Q: What does PBEsol give for K3RbCl4F4 in Amm2?
A: The bulk modulus is 23 GPa.

Task: estimate the SevenNet-0 (machine-learned potential) result for monoclinic CsPdI3 (cesium palladium iodide) in C2/m, monoclinic (remark: doubtful: it relaxed to a cell whose proportions differ from the given one's by over 8%).
Answer: bulk modulus 7 GPa

Task: estimate the MACE-MPA-0 (machine-learned potential) result for Nd2PSb in P4/mmm (remark: not the ground state).
Answer: bulk modulus 62 GPa

Task: estimate the SevenNet-l3i5 (machine-learned potential) result for orthorhombic RbBa2TaO5 (rubidium barium tantalum oxide) in Immm, orthorhombic.
Answer: bulk modulus 77 GPa

Q: What does PBEsol give for Al2PAs in P21/m?
A: The bulk modulus is 71 GPa.

Task: estimate the PET-OMat-S (machine-learned potential) result for TiTaNi2Al4 in Pmm2.
Answer: bulk modulus 127 GPa

Q: What does PET-OMAD-S (machine-learned potential) give for monoclinic Ga2B2As3Sb in Cm, monoclinic?
A: The bulk modulus is 84 GPa.

Q: What does PBEsol give for tetragonal InGaAl2Sb4 (indium gallium aluminum antimonide) in P-4m2, tetragonal?
A: The bulk modulus is 51 GPa.

Q: What does r2SCAN give for monoclinic AlGa3N4 (aluminum gallium nitride) in Cm, monoclinic?
A: The bulk modulus is 201 GPa.

Q: What does PET-MAD-S 1.6 (machine-learned potential) give for tetragonal YGeS in P4/nmm, tetragonal?
A: The bulk modulus is 85 GPa.

Task: estimate the HSE06 result for LiZrCu4 in F-43m.
Answer: bulk modulus 105 GPa

Task: estimate the PET-OMAD-S (machine-learned potential) result for monoclinic KSiH3 in P21/m, monoclinic.
Answer: bulk modulus 13 GPa

Task: estimate the PBEsol result for orthorhombic Ti-Hf-Ta-In compound Ti6HfTa2In3 in Cmmm, orthorhombic.
Answer: bulk modulus 119 GPa

Q: What does PBEsol give for hexagonal La2CuNiSb2 (lanthanum copper nickel antimonide) in P-6m2, hexagonal?
A: The bulk modulus is 85 GPa.

Task: estimate the PET-OMat-S (machine-learned potential) result for Sr2CaMg6Sb6 in P-31m.
Answer: bulk modulus 37 GPa

Task: estimate the PBEsol result for monoclinic K2Tl3InCl6 (potassium thallium indium chloride) in C2, monoclinic.
Answer: bulk modulus 22 GPa

Task: estimate the PET-MAD-S 1.6 (machine-learned potential) result for monoclinic Ru2Mo2V3TiN4 in C2, monoclinic.
Answer: bulk modulus 237 GPa

Q: What does PET-MAD-S 1.6 (machine-learned potential) give for trigonal CsScCdI6 (cesium scandium cadmium iodide) in P312, trigonal?
A: The bulk modulus is 12 GPa.

Q: What does PET-OMAD-S (machine-learned potential) give for tetragonal AgLaOS in P4/nmm, tetragonal?
A: The bulk modulus is 79 GPa.

Task: estimate the PBEsol result for ZrNbCGe in P-3m1.
Answer: bulk modulus 180 GPa

Q: What does HSE06 give for orthorhombic Mg2Cd2BeSe5 (magnesium cadmium beryllium selenide) in Imm2, orthorhombic?
A: The bulk modulus is 53 GPa.

Q: What does PBEsol give for tetragonal Zr-Au-Cd compound Zr2AuCd in P4mm, tetragonal?
A: The bulk modulus is 121 GPa.

Task: estimate the PBEsol result for orthorhombic InGa3PBi3 in Pmm2, orthorhombic.
Answer: bulk modulus 46 GPa

Q: What does SevenNet-l3i5 (machine-learned potential) give for tetragonal Fe-Co-Pt compound FeCo2Pt in P4/mmm, tetragonal?
A: The bulk modulus is 263 GPa.

Task: estimate the PBEsol result for VPt2Ni2 in C2/m.
Answer: bulk modulus 261 GPa

Task: estimate the PBEsol result for RuAl2 in I4/mmm.
Answer: bulk modulus 179 GPa

Q: What does PET-OMAD-S (machine-learned potential) give for MgY4Zn2Al in R-3m?
A: The bulk modulus is 54 GPa.

Q: What does MACE-MPA-0 (machine-learned potential) give for Hf4SnC2Se in P-6m2?
A: The bulk modulus is 165 GPa.

Q: What does PBEsol give for rhombohedral BeHg2Zn2S5 (beryllium mercury zinc sulfide) in R3m, rhombohedral?
A: The bulk modulus is 70 GPa.

Q: What does SevenNet-l3i5 (machine-learned potential) give for cubic Hf-Ta-Nb-Ir compound HfTaNbIr in F-43m, cubic?
A: The bulk modulus is 211 GPa.

Q: What does HSE06 give for tetragonal Nb-Rh-Al compound NbRhAl2 in P4/mmm, tetragonal?
A: The bulk modulus is 181 GPa.

Task: estimate the PBEsol+D3(BJ) result for trigonal Ga2In2S3Se in P3m1, trigonal.
Answer: bulk modulus 39 GPa